Computed values

PBEsol ΔSCF on r2SCAN+rVV10 geometries gives a surface Ru atom (bonded to 6 Al and 4 Ru, and to O and C of the adsorbate; 0.1 Å above the adsorbate-free surface's top heavy atom; one of 2 alike) beside reacted Mo(CO)6 (split into C5MoO5 (on Al and Ru) and CO (on Al and Ru)) on clean RuAl(110) slab (coverage 1.00 × 10¹⁴ cm⁻²) (remark: its lab check passed, but had no case like this; its calibration, in a metal, may not carry over; other products may be lower) a Ru 3d5/2 BE (vs. EF, one-point calibration to experiment) of 278.91 eV.

r2SCAN ΔSCF on r2SCAN+rVV10 geometries predicts that a surface Ru atom (bonded to H and 9 Ru, and to B of the adsorbate; 1.2 Å below the adsorbate-free surface's top heavy atom; one of 2 alike) beside reacted BH3 (split into BH2 (on O and Ru) and H (on Ru)) on Ru(0001) with a quarter monolayer of atomic oxygen adsorbed at hcp hollows in a (2×2) arrangement (coverage 0.99 × 10¹⁴ cm⁻²) (remark: its lab check passed, but had no case like this; other products may be lower) has a Ru 3d5/2 BE (vs. EF, one-point calibration to experiment) of 279.73 eV, a ΔBE(Ru 3d5/2) vs. the substrate peak of -0.26 eV, an initial-state contribution to the Ru 3d5/2 core-level shift relative to the substrate peak of -0.30 eV and a final-state contribution to the Ru 3d5/2 core-level shift relative to the substrate peak of 0.04 eV.